[r²SCAN on r²SCAN+rVV10 geometries] bare monoclinic HfO2(001), reacted Si2Cl6 (split into Cl4Si2 (on O) and 2 × Cl (on Hf)), coverage 0.95 per nm² (remark: the surface is metastable, as it has a lower form; other products may be lower): shift of the vacuum level by the adsorbate (relative to the adsorbate-free surface) = 0.88 eV